CaCuSb in P6₃/mmc, hexagonal, (10-10) surface plane, top layer Cu (out of CuSb), then Sb (out of CuSb) and 2 Ca / r2SCAN / outward shift δz of outer Cu atoms with respect to mid-slab -0.37 Å
Ba₃Mo₂O₂(PO₄)₄ in P-1, triclinic, (01-1) surface plane, top layer O (out of BaO₂P), then O, BaOP (out of BaO₂P) and 2 O / r2SCAN+U / outward shift δz of outer O atoms with respect to mid-slab -0.34 Å
Ca₃Ir(CN)₃ in P6₃/m, hexagonal, (10-10) surface plane, top layer N, then Ca, from the bulk band edges / HSE06 / VBM depth below vacuum 3.48 eV
beta-TaON in P2₁/c, monoclinic, C_N / r2SCAN with HSE06 band edges / number of singly occupied orbitals in the +3 charge state 0.00 / number of singly occupied orbitals in the +2 charge state 1 / number of singly occupied orbitals in the +1 charge state 0.00 / number of singly occupied orbitals in the -1 charge state 0.00
Hf₂NbTe₂ in I4/mmm, tetragonal / r2SCAN+rVV10 / total DOS at the Fermi energy calculated with SOC 0.44 per eV per atom
Ba₂SmCu₃O₆ in P4/mmm, tetragonal, (001) surface plane, top layer Ba, then O / r2SCAN / vacuum work function 2.69 eV
Mn₄OF₆ in P4₂/nmc, tetragonal, (201) surface plane, top layer 3 F, then O, 3 F and 4 Mn, from the bulk band edges / r2SCAN+U / EA 2.70 eV
Ag3AsS4 in Pmn21, S vacancy, site 2a at 0 0.1 0.61, in the growth that favours it most / r2SCAN with HSE06 band edges (remark: further charges may be stable) / defect formation energy ΔH_D,q (q = 0, E_F = E_V) 0.61 eV
La₆OsI₁₀ in P-1, triclinic, (010) surface plane, top layer I, then I and LaI / r2SCAN+rVV10 / mean tensile surface stress (τ_11 + τ_22)/2 0.0 N/m
alpha-Al₂O₃, Oᵢ / r2SCAN / metastable (−/0) charge transition level above the VBM 3.72 eV / metastable (2−/−) charge transition level above the VBM 3.16 eV
Si, Wᵢ / r2SCAN with HSE06 band edges / number of singly occupied orbitals in the +1 charge state 1 / number of singly occupied orbitals in the 0 charge state 0.00
K₄GeSe₄ in P-43n, cubic, Br_Se, site 24i at 0.1 0.35 0.61 / HSE06 / (0/+) charge transition level above the VBM 1.82 eV / (0/+) charge transition level below the CBM 1.42 eV / (−/0) charge transition level above the VBM 2.28 eV / (−/0) charge transition level below the CBM 0.95 eV